DFT results

Al<sub>3</sub>Ni in Pnma, no. 62 (Ni excess of 0.2 at.%) was studied in RPBE + transition-state theory with r2SCAN vibrations (remark: the same calculation in r2SCAN missed its lab check on diffusion in compounds; leaves out a mechanism that could be faster; a lower path may exist), where its E<sub>a</sub> of the net-transport (non-tracer) diffusivity of Al along a at 300 °C equals 1.63 eV, its log₁₀ of the a-axis Al diffusivity for net mass transport (not the tracer diffusivity) in cm²/s at 100 °C equals -24.1, its log₁₀ of the a-axis Al diffusivity for net mass transport (not the tracer diffusivity) in cm²/s at 300 °C equals -16.4 and its log₁₀ of the a-axis Al diffusivity for net mass transport (not the tracer diffusivity) in cm²/s at 400 °C equals -14.3.

Within RPBE + transition-state theory with r2SCAN vibrations, HfAl in Cmcm, no. 63 (ideal stoichiometry) (remark: the same calculation in r2SCAN missed its lab check on diffusion in compounds; a lower path may exist) is found to have an activation energy for net-transport (non-tracer) diffusion of Al along the c axis at 300 °C of 2.89 eV, a lg D of Al parallel to c at 100 °C, mass-transport diffusivity rather than tracer diffusivity, D in cm² s⁻¹ of -40.1, a lg D of Al parallel to c at 300 °C, mass-transport diffusivity rather than tracer diffusivity, D in cm² s⁻¹ of -26.5 and a lg D of Al parallel to c at 400 °C, mass-transport diffusivity rather than tracer diffusivity, D in cm² s⁻¹ of -22.7.

Within r2SCAN + transition-state theory with r2SCAN vibrations, Al3Ta in I4/mmm (stoichiometric crystal, D022 structure) (remark: this method missed its lab check on diffusion in compounds; a lower path may exist) is found to have an activation energy for net-transport (non-tracer) diffusion of Al along the c axis at 300 °C of 3.05 eV, a lg D of Al parallel to c at 100 °C, mass-transport diffusivity rather than tracer diffusivity, D in cm² s⁻¹ of -42.4, a lg D of Al parallel to c at 300 °C, mass-transport diffusivity rather than tracer diffusivity, D in cm² s⁻¹ of -28.0, a lg D of Al parallel to c at 400 °C, mass-transport diffusivity rather than tracer diffusivity, D in cm² s⁻¹ of -24.0, a c-axis diffusion prefactor D<sub>0</sub> for net mass transport of Al (non-tracer) of 0.08 cm²/s and a c-axis diffusion activation volume of Al for net transport, not tracer diffusion of 1.10 atomic volumes.

Al<sub>3</sub>Y in P6<sub>3</sub>/mmc, no. 194 (Al excess of 0.2 at.%) was studied in RPBE + transition-state theory with r2SCAN vibrations (remark: the same calculation in r2SCAN missed its lab check on diffusion in compounds; a lower path may exist), where its E<sub>a</sub> of Al net-transport diffusivity (not tracer) at 300 °C, ⊥ c equals 2.79 eV, its log10 of the mass-transport (not tracer) diffusion coefficient of Al in cm²/s at 100 °C in the basal plane equals -37.5, its log10 of the mass-transport (not tracer) diffusion coefficient of Al in cm²/s at 300 °C in the basal plane equals -24.3 and its log10 of the mass-transport (not tracer) diffusion coefficient of Al in cm²/s at 400 °C in the basal plane equals -20.7.